{"compound": "HfPt3/zinc oxide (000-1)", "method": "r²SCAN", "interface energy [J/m²]": 0.85}
{"compound": "Sr5Ge3/InGaP2(110)", "method": "r²SCAN", "interface energy [J/m²]": -0.20}
{"compound": "ZrC on α-Ga2O3(0001)", "method": "r²SCAN", "interface energy [J/m²]": -2.38}
{"compound": "ZrNi2Ga/β-Ga2O3(001)", "method": "r²SCAN", "interface energy [J/m²]": 0.20}
{"compound": "MoNi3/aluminum nitride (000-1)", "method": "r²SCAN", "interface energy [J/m²]": 2.68}
{"compound": "BaSi on AlGaN2(10-10)", "method": "r²SCAN", "interface energy [J/m²]": 1.00}
{"compound": "MgIn/β-Ga2O3(001)", "method": "r²SCAN", "interface energy [J/m²]": -2.49}
{"compound": "Mg2Er/6H-SiC(000-1)", "method": "r²SCAN", "interface energy [J/m²]": 1.01}
{"compound": "ErSi on AlGaSb2(001)", "method": "r²SCAN", "interface energy [J/m²]": 0.30}
{"compound": "scandium monosilicide/silicon(001), with Te segregated at the interface", "method": "r²SCAN", "interface energy [J/m²]": 1.02}
{"compound": "Pd3Pb/gallium nitride (10-10)", "method": "r²SCAN", "interface energy [J/m²]": 1.81}
{"compound": "lithium/In2AsP(110)", "method": "r²SCAN", "interface energy [J/m²]": -2.96}
{"compound": "ZrNi2Si2 on InP(001)", "method": "r²SCAN", "interface energy [J/m²]": 0.19}
{"compound": "yttrium monoselenide/O-terminated diamond(001)", "method": "r²SCAN", "interface energy [J/m²]": -4.99}
{"compound": "dihafnium silicide/silicon(110), with Te segregated at the interface", "method": "r²SCAN", "interface energy [J/m²]": 1.10}
{"compound": "Zr5Si3/InGaAs2(001)", "method": "r²SCAN", "interface energy [J/m²]": 0.03}